Computed values

Crystal	Theory	Remark	Result
rhombohedral Ba2NF(10-14) covered by tetragonal NbAs(001)	r2SCAN+rVV10	this method failed a lab check: work of separation	work of separation 1.04 J/m²
Pt(111) on a polar orthorhombic hafnia-type HfO2(100) substrate	r2SCAN+rVV10	this method failed a lab check: a work of adhesion's change between two substrates	work of separation 1.42 J/m²; work of adhesion (at most twice the metal's surface energy) 1.42 J/m²; contact angle 109 degrees
cubic GaSb(110) covered by rhombohedral GeTe(11-20)	r2SCAN+rVV10	-	work of separation 0.860 J/m²; shortest distance across 2.72 Å; interface dipole 0.139 eV
monoclinic As2Se3(010) covered by cubic InP(110)	r2SCAN+rVV10	-	work of separation 0.404 J/m²; shortest distance across 2.96 Å; interface dipole 0.289 eV
orthorhombic RuGa2(001) covered by trigonal MgI2(0001)	r2SCAN+rVV10	-	work of separation 0.304 J/m²; shortest distance across 3.24 Å; interface dipole -0.704 eV
orthorhombic Bi2Al4O9(010) covered by cubic LaRu2(110)	r2SCAN+rVV10	this method failed a lab check: work of separation	work of separation 2.60 J/m²
F-43m Li2AgSb(110) on P42/mnm SnO2(100)	r2SCAN+rVV10	-	work of separation 1.53 J/m²; shortest distance across 1.76 Å; interface dipole -1.67 eV
R-3m Bi2Te3(0001) on R-3m NaYS2(0001)	r2SCAN+rVV10	-	work of separation 0.290 J/m²; shortest distance across 3.29 Å; interface dipole 1.43 eV
hexagonal SrCuAs(0001) covered by orthorhombic Pt3Ge2(001)	r2SCAN+rVV10	this method failed a lab check: work of separation	work of separation 1.42 J/m²
orthorhombic Ag2BaSnSe4(010) covered by cubic CdS(111)A	r2SCAN+rVV10	-	work of separation 0.648 J/m²; shortest distance across 2.50 Å; interface dipole -0.412 eV
orthorhombic ScAlN2(010) [wurtzite (10-10)] covered by cubic Au(110), fit 3	r2SCAN+rVV10	this method failed a lab check: work of separation	work of separation 1.88 J/m²
Pm-3m YPd3(111) on R-3m Bi2Te3(0001)	r2SCAN+rVV10	this method failed a lab check: work of separation	work of separation 1.31 J/m²